According to py-sc-fermi, wurtzite zinc(II) oxide (density: 18, kelvin: 300, masses: electron 0.2 hole 2.94) has a log₁₀ of the hole density p (cm⁻³) at room temperature of 12.7.
According to py-sc-fermi, tetragonal germania (density: 18, kelvin: 300, masses: electron 0.27 hole 1.37) has a log₁₀ of the hole density p (cm⁻³) at room temperature of 11.6.